DFT results

Calculations on CuMoO4 (space group C2/c, no. 15) with DFT-PBEsol yield an electron spin polarization in an energy window around E_F of -9.27 % and a highest spin moment of any atom of 0.499 μ_B.
Calculations on Pt5NiAg4 (space group P4/mmm, no. 123) (in the Pt5NiZn4 lattice) with BEEF-vdW (remark: doubtful) yield an electron spin polarization in an energy window around E_F of -22.20 %.
With DFT-r2SCAN, we obtain for Eu2MgZnAl6 (space group C222) (+3% biaxial strain in the (100) plane) an electron spin polarization in an energy window around E_F of 51.13 %, a highest spin moment of any atom of 6.914 μ_B, a strain energy per atom of 15.34 meV/atom and an average of the two in-plane principal stresses (tension taken as positive) of 3.647 GPa.
With DFT-PBEsol, we obtain for Co3Ni3Sn2 (space group R3m, no. 160) an electron spin polarization in an energy window around E_F of -62.93 % and a highest spin moment of any atom of 1.516 μ_B.
Calculations on EuCu2Al3 (space group P6/mmm) with DFT-r2SCAN yield an electron spin polarization in an energy window around E_F of 73.78 % and a highest spin moment of any atom of 6.405 μ_B.
Calculations on Tm2PdPtSb2 (space group P-4m2, no. 115) with DFT-PBEsol yield an electron spin polarization in an energy window around E_F of -88.84 % and a highest spin moment of any atom of 1.502 μ_B.
With DFT-PBEsol, we obtain for La2Fe2O3S2 (space group I4/mmm, no. 139) (remark: doubtful: two programs disagree under PBEsol) an electron spin polarization in an energy window around E_F of -35.67 %.
With GAM, we obtain for Ti5Al3 (space group I4/mcm) (on the lattice of Zr5Al3) an electron spin polarization in an energy window around E_F of -2.67 % and a highest spin moment of any atom of 0.423 μ_B.